Calculated properties

r²SCAN gives ZrN in P63/mmc (+1% uniaxial strain along [0001]) (remark: doubtful) a Fermi velocity averaged over the Fermi surface of 4.628 10⁵ m/s.
r2SCAN+rVV10 gives NiCuCoTi in P4mm, No. 99 (with the lattice vectors of TiCoCuAl) (remark: doubtful) a Fermi velocity averaged over the Fermi surface of 3.395 10⁵ m/s.